Calculated properties

bare ruthenium(0001) versus amorphous SiO2, OH coverage 4.1 nm⁻², initial uptake of (1-ethyl-1,4-cyclohexadiene)(ethylbenzene)ruthenium after the inhibitor aniline (100 Pa; a full layer wherever it stays), precursor pressure at the surface 10 Pa by transition-state theory on optB88-vdW//r2SCAN+rVV10 (no better than guessing on published processes) (remark: r2SCAN+rVV10 missed its lab check on sticking probabilities; first steps on ideal surfaces, not a film's selectivity; one patch of a glass that a learned potential made; the limits are for a further step that takes 1 s or no time; the reference surface relaxed to a lower form; the slab has a lower form; this approach missed its lab check on selectivity; uptake on Ru(0001) is rough; uptake on SiO2 is rough) => lower bound on log10 of the ratio of uptake rates, Ru(0001) to SiO2, at 250 °C -6.9, lower bound on log10 of the ratio of uptake rates, Ru(0001) to SiO2, at 350 °C -6.4, upper bound on log10 of the uptake-rate ratio, Ru(0001) to SiO2, at 250 °C -2.4, upper bound on log10 of the uptake-rate ratio, Ru(0001) to SiO2, at 350 °C -0.6